Computed values

Formula  Space group  Case  Method  Relative volume variation [%]
Ti3Ta2Nb2N7  R3m, #160  at 6 GPa  DFT (PBE)  -1.921